{"compound": "tetragonal TcCoIn", "space_group": "I4mm", "method": "r2SCAN meta-GGA", "density [g/cm³]": 10.16, "energy above competing phases [meV/atom]": 251, "cohesive energy [eV/atom]": 4.26, "states at Fermi level [per eV per atom]": 0.48}
{"compound": "P4/nmm ZrSiSe(001) on Fd-3m Bi2Ru2O7(100)", "method": "r2SCAN+rVV10", "work of separation [J/m²]": 0.659, "shortest distance across [Å]": 2.70, "contact potential [eV]": 0.453}
{"compound": "Cu(111) [Fm3̄m] contact on BaPdS₂(010) [Cmcm]", "method": "r2SCAN+rVV10 with HSE06 band edges", "remark": "this method failed a lab check: a barrier's change between two metals on one substrate", "electron barrier [eV]": 0.118, "hole barrier [eV]": 1.08}
{"compound": "Pbcn AlTaO4(010) on P42/mnm MgF2(100), fit 2", "method": "r2SCAN+rVV10 with HSE06 band edges", "valence offset (film less substrate) [eV]": 3.16, "conduction offset (film less substrate) [eV]": -1.49}
{"compound": "SiO₂(110) [I4̄2d]/BeSe(110) [F4̄3m] interface", "method": "r2SCAN+rVV10 with HSE06 band edges", "valence offset (film less substrate) [eV]": -3.24, "conduction offset (film less substrate) [eV]": 1.25}
{"compound": "BeS(110) [F4̄3m]/RuAs₂(010) [Pnnm] interface", "method": "r2SCAN+rVV10 with HSE06 band edges", "valence offset (film less substrate) [eV]": -1.32, "conduction offset (film less substrate) [eV]": 1.76}
{"compound": "BiScO₃(010) [Cc]/SnO₂(100) [P4₂/mnm] interface", "method": "r2SCAN+rVV10 with HSE06 band edges", "valence offset (film less substrate) [eV]": 1.01, "conduction offset (film less substrate) [eV]": 1.74}
{"compound": "MnBr₂ (2L)", "method": "r2SCAN+rVV10", "remark": "this method failed a lab check: normal stiffness", "normal stiffness [GPa/nm]": 40.4}
{"compound": "Mo₂GaC(0001) [P6₃/mmc] on top of LaP(100) [Fm3̄m]", "method": "r2SCAN+rVV10", "shortest distance across [Å]": 2.42, "interface dipole [eV]": 1.44}
{"compound": "Cu₂O(111) [Pn3̄m] on top of MoTe₂(0001) [P6₃/mmc]", "method": "r2SCAN+rVV10", "work of separation [J/m²]": 0.692, "shortest distance across [Å]": 2.58, "interface dipole [eV]": 0.556}
{"compound": "Ta₂B(101) [I4/mcm] on top of Sr₂Ta₂O₇(010) [Cmcm]", "method": "r2SCAN+rVV10", "shortest distance across [Å]": 1.99, "interface dipole [eV]": 0.498}
{"compound": "Fm-3m Au(111) on P6/mmm YSi2(10-11)", "method": "r2SCAN+rVV10", "work of separation [J/m²]": 2.10, "shortest distance across [Å]": 2.40, "contact potential [eV]": 1.22}